Computed values

At the the study of a defect (r²SCAN+rVV10, against HSE06's band edges) level, N_C in Ba₂C₃ [C2/m] shows a mid-gap defect formation energy in the most favourable chemical-potential limit of -0.20 eV. At the r2SCAN level, YCu₃O₄ [Pm-3n] shows a crystallographic density Dx of 6.51 g/cm3, an E_hull (compound itself excluded from the hull) of 69 meV/atom, an E_coh of 5.02 eV atom⁻¹ and a DOS at the Fermi level of 0.35 per eV per atom. According to r²SCAN+rVV10, Gd₃IrTe₂ [I4/mmm] has a maximum on-site magnetic moment of 7.06 μ_B, a net magnetization of 0.00 T, a magnitude of the spin polarization at the Fermi level of 0.00 % and a ferromagnetic stabilization energy relative to the lowest competing magnetic order of -5.3 meV per magnetic atom. According to a search for hops corrected in HSE06 (with a learned potential, which alone relaxed some or all structures), Li₆O(AsO₄)Cl [F-43m] (ion: Li, by: vacancy, directions: 3) has a Li vacancy migration barrier for 3D diffusion (HSE06) of 0.29 eV. At the r2SCAN level, Sr₆Te₂O₁₃ [P1] shows an atomic volume of 15.9 A^3/atom. At the r2SCAN level, Sc₃Ti₂Pt₃ [P6₃/mcm] shows a crystallographic density Dx of 9.27 g/cm3, an E_hull (compound itself excluded from the hull) of 21 meV/atom, an E_coh of 5.85 eV atom⁻¹ and a DOS at the Fermi level of 0.90 per eV per atom. According to HSE06, NbSbO5 [Cc] has a calculated minimum direct band gap of 4.09 eV. According to HSEsol, Mg₃₁PoTe₂₄S₈ [Cm] has a crystallographic density Dx of 3.67 g/cm3 and an E_hull (compound itself excluded from the hull) of 69 meV/atom. According to r²SCAN+U, Na₃WO₅ [P2₁/c] (remark: the magnetic order is undecided) has a maximum on-site magnetic moment of 0.87 μ_B, a net magnetization of 0.09 T and a ferromagnetic stabilization energy relative to the lowest competing magnetic order of 0.0 meV per magnetic atom. According to r2SCAN, FeAl6 [Cmcm] has an rms Fermi velocity of 4.17 10⁵ m/s, a plasma energy along the a direction of 1.81 eV, a ħω_p,b of 4.02 eV and an intraband plasma frequency for c-axis polarisation of 3.44 eV. At the r2SCAN level, the (10-11) surface of LiScRh4Ga2 [R-3m] shows a vacuum work function of 3.78 eV. At the LDA level, Ti₄Ta₃Hg₂B₁₂ [P-3m1] shows a crystallographic density Dx of 10.08 g/cm3, an E_hull (compound itself excluded from the hull) of 75 meV/atom and a DOS at the Fermi level of 0.28 per eV per atom.